Calculated properties

## Li2PbRuCl8 (P-1)
r2SCAN+rVV10 results
average QTAIM charge of Li: 0.90 e
average QTAIM charge of Pb: 1.36 e
average QTAIM charge of Ru: 1.41 e
average QTAIM charge of Cl: -0.57 e

## La4ZrZn5 (P4/mmm)
DFT (r2SCAN) results
average QTAIM charge of La: 1.08 e
average QTAIM charge of Zr: 1.05 e
average QTAIM charge of Zn: -1.08 e

## PdSb2O6 (P321)
DFT (r2SCAN) results
average QTAIM charge of Pd: 1.14 e
average QTAIM charge of Sb: 3.06 e
average QTAIM charge of O: -1.21 e

## Hf2Rh3Zn2 (C2/m)
DFT (r2SCAN) results
average QTAIM charge of Hf: 1.71 e
average QTAIM charge of Rh: -1.16 e
average QTAIM charge of Zn: 0.04 e

## Cu2O2F (C2/c)
DFT (r2SCAN) results
average QTAIM charge of Cu: 1.29 e
average QTAIM charge of O: -0.95 e
average QTAIM charge of F: -0.68 e

## C8H6AgNO2 (P21/c)
r2SCAN+rVV10 results
average QTAIM charge of Ag: 0.61 e
average QTAIM charge of C: 0.32 e
average QTAIM charge of O: -1.24 e
average QTAIM charge of N: -1.30 e
average QTAIM charge of H: 0.10 e

## Pd2Se3 (Pbcn)
DFT (r2SCAN) results
average QTAIM charge of Pd: 0.26 e
average QTAIM charge of Se: -0.18 e

## YCuGa (Pnma)
DFT (r2SCAN) results
average QTAIM charge of Y: 1.66 e
average QTAIM charge of Cu: -0.85 e
average QTAIM charge of Ga: -0.81 e

## Ba2Ag2ZnO2Se2 (I4/mmm)
DFT (r2SCAN) results
average QTAIM charge of Ag: 0.25 e
average QTAIM charge of Ba: 1.48 e
average QTAIM charge of Zn: 1.18 e
average QTAIM charge of O: -1.37 e
average QTAIM charge of Se: -0.96 e

## ZrCuZn (P63/mmc)
DFT (r2SCAN) results
average QTAIM charge of Zr: 1.24 e
average QTAIM charge of Cu: -0.75 e
average QTAIM charge of Zn: -0.49 e

## NH4VBP2O8(OH) (P21/c)
r2SCAN+U results
average QTAIM charge of N: -1.17 e
average QTAIM charge of H: 0.53 e
average QTAIM charge of V: 2.06 e
average QTAIM charge of B: 2.45 e
average QTAIM charge of P: 3.89 e
average QTAIM charge of O: -1.53 e

## Sc6Rh2Au (Immm)
DFT (r2SCAN) results
average QTAIM charge of Sc: 1.26 e
average QTAIM charge of Rh: -2.35 e
average QTAIM charge of Au: -2.82 e

## LaP5 (P21/m)
DFT (r2SCAN) results
average QTAIM charge of La: 1.78 e
average QTAIM charge of P: -0.36 e

## DyNiAl2 (Cmcm)
DFT (r2SCAN) results
average QTAIM charge of Dy: 1.45 e
average QTAIM charge of Ni: -3.12 e
average QTAIM charge of Al: 0.84 e

## SnGe2S6 (C2/c)
r2SCAN+rVV10 results
average QTAIM charge of Sn: 1.59 e
average QTAIM charge of Ge: 1.43 e
average QTAIM charge of S: -0.74 e

## Li4TlBiO6 (C2)
DFT (r2SCAN) results
average QTAIM charge of Li: 0.91 e
average QTAIM charge of Tl: 1.54 e
average QTAIM charge of Bi: 2.52 e
average QTAIM charge of O: -1.28 e